Simulation summary

bare Pt(111), Si atom (in C3H9Si; bonded to 3 C, and to Pt of the surface) of reacted SiHMe3 (split into C3H9Si (on Pt) and H (on Pt)), coverage 0.94 per nm² | r²SCAN ΔSCF on r²SCAN+rVV10 geometries (remark: not checked against measurements; other products may be lower) | core-level Si 2p3/2 binding-energy shift (relative to Si bonded to H and 3 C in gaseous SiHMe3, after adding the adsorbate-free surface's work function): -1.06 eV | initial-state part of the Si 2p3/2 shift (relative to Si bonded to H and 3 C in gaseous SiHMe3, after adding the adsorbate-free surface's work function): 1.48 eV | final-state (screening) part of the Si 2p3/2 shift (relative to Si bonded to H and 3 C in gaseous SiHMe3, after adding the adsorbate-free surface's work function): -2.54 eV